DFT results

crystal  space group  method  remark  result
Hf$_3$In$_2$Zr$_3$  Pmmm  DFT-r2SCAN  -  imaginary dielectric function ε$_2$ (interband only) at 3 eV 14; imaginary dielectric function ε$_2$ (interband only) at 5 eV 6.8
(C$_6$H$_{10}$N$_2$)Cl$_2$  P$\bar{1}$  r²SCAN+rVV10  -  bulk modulus divided by modulus of rigidity 2.87; speed of sound (longitudinal) 4.56 km s⁻¹; transverse elastic wave velocity v$_t$ 2.22 km s⁻¹; average speed of sound 2.50 km s⁻¹; Debye temperature 351 K; theoretical minimum κ$_L$ 1.1 W/(m·K)
HfCuSi2  P4/nmm  DFT-r2SCAN  metallic, and in good metals electrons carry most of the heat  electronic heat conductivity λ$_e$ at 300 K by the Wiedemann–Franz–Lorenz law 36 W/(m·K); bulk modulus divided by modulus of rigidity 1.52; speed of sound (longitudinal) 5.71 km s⁻¹; transverse elastic wave velocity v$_t$ 3.38 km s⁻¹; average speed of sound 3.75 km s⁻¹; Debye temperature 451 K; theoretical minimum κ$_L$ 1.1 W/(m·K)
Ir$_4$La$_8$Sr  C2/m  DFT-r2SCAN  -  mean atoms-in-molecules (AIM) charge on Sr 0.42 e; mean atoms-in-molecules (AIM) charge on La 1.04 e; mean atoms-in-molecules (AIM) charge on Ir -2.18 e
Co$_2$Ga$_4$MnNi  R$\bar{3}$m  DFT-r2SCAN  -  mean Bader atomic volume of manganese 11.5 Å3; mean Bader atomic volume of cobalt 12.6 Å3; mean Bader atomic volume of nickel 12.2 Å3; mean Bader atomic volume of gallium 12.6 Å3
Mn$_2$NiO$_4$  P1  r²SCAN+U  -  Ni 3d orbital occupancy per atom 8.2; centroid of the occupied Ni 3d PDOS (E$_{VBM}$ = 0) -3.62 eV; Mn 3d orbital occupancy per atom 4.9; centroid of the occupied Mn 3d PDOS (E$_{VBM}$ = 0) -4.16 eV; O 2p orbital occupancy per atom 5.1; centroid of the occupied O 2p PDOS (E$_{VBM}$ = 0) -4.42 eV
As$_2$K$_8$Se  Immm  r²SCAN+rVV10  -  formation energy from the elements -0.68 eV atom⁻¹
BI3  P63/m  r²SCAN+rVV10  -  mean atoms-in-molecules (AIM) charge on B 0.56 e; mean atoms-in-molecules (AIM) charge on I -0.19 e